First-principles data

Cd₂SnGeP₃As (P1)
functional: r2SCAN0
remark: doubtful: it includes the strain energy of another functional's geometry
energy of mixing from Cd2Ge2P3As and Cd2Sn2P3As in the C2 structure: 3.722 meV/atom